First-principles data

DFT (r2SCAN) gives orthorhombic BaAu2SnS4 [#23] a hole effective mass mh* harmonically averaged over directions of 0.604 m0.

DFT-LDA gives monoclinic InGaAl6Sb8 [#8] a hole effective mass mh* harmonically averaged over directions of 0.139 m0.

rSCAN predicts that a sheet of trigonal Ca2In2S5 [#164] (2 layers) has a hole effective mass mh* harmonically averaged over directions of 0.536 m0.

r²SCAN+D3(BJ) predicts that SnSSe [C2/c] has a hole effective mass mh* harmonically averaged over directions of 0.788 m0.

PBEsol+U predicts that tetragonal Cs2CuAuCl6 [#139] has a hole effective mass mh* harmonically averaged over directions of 0.635 m0.

DFT (PBEsol) gives orthorhombic IrBiS [#29] a hole effective mass mh* harmonically averaged over directions of 0.464 m0, a Hill-averaged shear modulus GH of 80.08 GPa, an isotropic Young's modulus in the Voigt–Reuss–Hill (VRH) scheme of 203.3 GPa, a Poisson's ratio (Hill) of 0.270 and a longitudinal sound velocity vl (polycrystalline) of 4.524 km/s.

DFT (r2SCAN) predicts that monoclinic ScCuSeS [#8] has a hole effective mass mh* harmonically averaged over directions of 0.431 m0, a Hill-averaged shear modulus GH of 37.01 GPa, an isotropic Young's modulus in the Voigt–Reuss–Hill (VRH) scheme of 96.62 GPa, an alloy formation enthalpy from the P3m1 parent compounds ScCuSe2 and ScCuS2 of 3.820 meV per atom, a Poisson's ratio (Hill) of 0.305 and a longitudinal sound velocity vl (polycrystalline) of 5.301 km/s.

r²SCAN+D3(BJ)-ATM gives a sheet of In7GaSe8 [Cm] (1 layer) a hole effective mass mh* harmonically averaged over directions of 3.976 m0.

r²SCAN+D3(BJ) gives Ga2Te5 [Cmc21] (remark: doubtful) a hole effective mass mh* harmonically averaged over directions of 0.497 m0.

DFT (PBEsol) predicts that KAuCl2 [C2/m] (remark: doubtful) has a hole effective mass mh* harmonically averaged over directions of 1.983 m0.

DFT (r2SCAN) predicts that triclinic BiSb5Se4S2Te3 [#1] (remark: doubtful) has a hole effective mass mh* harmonically averaged over directions of 0.452 m0.

HSE12s gives NbSe2IBr [P-1] (remark: doubtful) a hole effective mass mh* harmonically averaged over directions of 1.330 m0.

TASK predicts that a sheet of hexagonal MoTe2 [#187] (3 layers) (remark: doubtful) has a hole effective mass mh* harmonically averaged over directions of 0.589 m0.

DFT (r2SCAN) gives monoclinic Ag4TaVP2O12 [#8] (remark: doubtful) a hole effective mass mh* harmonically averaged over directions of 4.391 m0.

rev-vdW-DF2 gives tetragonal CuAl2AsSe2 [#119] a hole effective mass mh* harmonically averaged over directions of 0.329 m0.

rVV10 gives orthorhombic WSSe [#51] a hole effective mass mh* harmonically averaged over directions of 0.799 m0.

SCAN gives orthorhombic CdNb2O6 [#38] (remark: doubtful) a hole effective mass mh* harmonically averaged over directions of 2.633 m0.

TASK gives orthorhombic Sc2AlP3 [#21] a hole effective mass mh* harmonically averaged over directions of 1.918 m0.

DFT (r2SCAN) gives orthorhombic Ca2CdAsBi [#36] a hole effective mass mh* harmonically averaged over directions of 0.303 m0.

DFT (PBEsol) predicts that Fr2Pd3Te4 [Fmmm] has a hole effective mass mh* harmonically averaged over directions of 0.696 m0, a Hill-averaged shear modulus GH of 7.61 GPa, an isotropic Young's modulus in the Voigt–Reuss–Hill (VRH) scheme of 19.90 GPa, a Poisson's ratio (Hill) of 0.307 and a longitudinal sound velocity vl (polycrystalline) of 1.967 km/s.

rVV10 gives rhombohedral SnS2 [#166] a hole effective mass mh* harmonically averaged over directions of 0.710 m0.

DFT (r2SCAN) gives Be4Si3GeP2Sb2As4 [P1] (remark: doubtful: the gap is so narrow that the bands may be inverted) a hole effective mass mh* harmonically averaged over directions of 0.233 m0.

DFT (PBEsol) gives hexagonal BaCdOS [#186] (remark: doubtful) a hole effective mass mh* harmonically averaged over directions of 2.811 m0.

r²SCAN+D3(BJ) gives a sheet of ScBi2SbSe6 [Cm] (1 layer) a hole effective mass mh* harmonically averaged over directions of 0.716 m0.

DFT (r2SCAN) predicts that SrIn2I4 [C2/m] has a hole effective mass mh* harmonically averaged over directions of 1.178 m0.

DFT (PBEsol) gives orthorhombic Cs4Ba2Cl4IBr3 [#38] (remark: doubtful) a hole effective mass mh* harmonically averaged over directions of 2.471 m0.

DFT (r2SCAN) predicts that monoclinic Mg2Cd8S6Te3Se [#6] has a hole effective mass mh* harmonically averaged over directions of 0.416 m0 and an alloy formation enthalpy from the R3m parent compounds MgCd4S3Se2 and MgCd4S3Te2 of 5.688 meV per atom.

DFT-LDA gives orthorhombic Li2SrAsH [#63] a hole effective mass mh* harmonically averaged over directions of 0.375 m0.

DFT (r2SCAN) predicts that tetragonal InGaWO6 [#113] has a hole effective mass mh* harmonically averaged over directions of 1.880 m0.

PBEsol+D3(BJ) predicts that a sheet of rhombohedral SbSeCl [#166] (1 layer) has a hole effective mass mh* harmonically averaged over directions of 0.917 m0.

DFT-LDA predicts that orthorhombic SrCdH4F8 [#22] (remark: doubtful) has a hole effective mass mh* harmonically averaged over directions of 6.668 m0.

SCAN+rVV10 gives tetragonal CsSrBi [#129] a hole effective mass mh* harmonically averaged over directions of 1.018 m0.